[Boltzmann transport at a constant relaxation time (r2SCAN's bands fitted to HSE06's, with spin-orbit coupling)] Sc₃InS₆ in C2/c, monoclinic, temperature: 900, bands: hse06, doping: 19: p-type Seebeck coefficient S (10¹⁹ cm⁻³, 900 K, CRTA) = 532 uV/K, hole conductivity effective mass at 900 K and a carrier concentration of 10¹⁹ cm⁻³ = 1.39 m0, N_v*K* for 10¹⁹ holes/cm³ at T = 900 K = 1.8, (S²σ)_max for hole doping (CRTA, τ = 10 fs, T = 900 K) = 42.7 μW/(cm K²), maximum p-type power factor along the best axis at 900 K (τ = 10 fs) = 69.5 μW/(cm K²), thermoelectric power factor (PF) anisotropy ratio, best/worst axis, with hole doping optimised for the best axis (T = 900 K) = 3.7
[Boltzmann transport at a constant relaxation time (r2SCAN's bands fitted to HSE06's, without spin-orbit coupling)] BiSc3S6 in P21/m, temperature: 900, bands: hse06, doping: 19: p-type Seebeck coefficient S (10¹⁹ cm⁻³, 900 K, CRTA) = 468 uV/K, hole conductivity effective mass at 900 K and a carrier concentration of 10¹⁹ cm⁻³ = 1.40 m0, N_v*K* for 10¹⁹ holes/cm³ at T = 900 K = 0.9, (S²σ)_max for hole doping (CRTA, τ = 10 fs, T = 900 K) = 18.9 μW/(cm K²), maximum p-type power factor along the best axis at 900 K (τ = 10 fs) = 47.2 μW/(cm K²), thermoelectric power factor (PF) anisotropy ratio, best/worst axis, with hole doping optimised for the best axis (T = 900 K) = 12.5
[Boltzmann transport at a constant relaxation time (r2SCAN's bands fitted to HSE06's, with spin-orbit coupling)] AgZnInSe₃ in Cm, monoclinic, temperature: 900, bands: hse06, doping: 19: p-type Seebeck coefficient S (10¹⁹ cm⁻³, 900 K, CRTA) = 465 uV/K, hole conductivity effective mass at 900 K and a carrier concentration of 10¹⁹ cm⁻³ = 0.79 m0, N_v*K* for 10¹⁹ holes/cm³ at T = 900 K = 2.0, (S²σ)_max for hole doping (CRTA, τ = 10 fs, T = 900 K) = 31.2 μW/(cm K²), maximum p-type power factor along the best axis at 900 K (τ = 10 fs) = 80.2 μW/(cm K²), thermoelectric power factor (PF) anisotropy ratio, best/worst axis, with hole doping optimised for the best axis (T = 900 K) = 33.0
[Boltzmann transport at a constant relaxation time (r2SCAN's bands fitted to HSE06's, with spin-orbit coupling)] Bi₃InSe₆ in R3m, rhombohedral, temperature: 900, bands: hse06, doping: 19: p-type Seebeck coefficient S (10¹⁹ cm⁻³, 900 K, CRTA) = 151 uV/K, hole conductivity effective mass at 900 K and a carrier concentration of 10¹⁹ cm⁻³ = 0.80 m0, N_v*K* for 10¹⁹ holes/cm³ at T = 900 K = 0.6, (S²σ)_max for hole doping (CRTA, τ = 10 fs, T = 900 K) = 24.0 μW/(cm K²), maximum p-type power factor along the best axis at 900 K (τ = 10 fs) = 31.3 μW/(cm K²), thermoelectric power factor (PF) anisotropy ratio, best/worst axis, with hole doping optimised for the best axis (T = 900 K) = 3.3
[Boltzmann transport at a constant relaxation time (r2SCAN's bands fitted to HSE06's, with spin-orbit coupling)] InGa₂Te₃ in C2/m, monoclinic, temperature: 900, bands: hse06, doping: 19: p-type Seebeck coefficient S (10¹⁹ cm⁻³, 900 K, CRTA) = 442 uV/K, hole conductivity effective mass at 900 K and a carrier concentration of 10¹⁹ cm⁻³ = 0.82 m0, N_v*K* for 10¹⁹ holes/cm³ at T = 900 K = 1.4, (S²σ)_max for hole doping (CRTA, τ = 10 fs, T = 900 K) = 24.2 μW/(cm K²), maximum p-type power factor along the best axis at 900 K (τ = 10 fs) = 35.4 μW/(cm K²), thermoelectric power factor (PF) anisotropy ratio, best/worst axis, with hole doping optimised for the best axis (T = 900 K) = 3.6
[Boltzmann transport at a constant relaxation time (r2SCAN's bands fitted to HSE06's, with spin-orbit coupling)] ordered Mg₀.₂₅Zn₀.₇₅Te in I4̄2m, tetragonal, temperature: 900, bands: hse06, doping: 19: p-type Seebeck coefficient S (10¹⁹ cm⁻³, 900 K, CRTA) = 432 uV/K, hole conductivity effective mass at 900 K and a carrier concentration of 10¹⁹ cm⁻³ = 0.64 m0, N_v*K* for 10¹⁹ holes/cm³ at T = 900 K = 1.8, (S²σ)_max for hole doping (CRTA, τ = 10 fs, T = 900 K) = 33.5 μW/(cm K²), maximum p-type power factor along the best axis at 900 K (τ = 10 fs) = 33.5 μW/(cm K²), thermoelectric power factor (PF) anisotropy ratio, best/worst axis, with hole doping optimised for the best axis (T = 900 K) = 1.0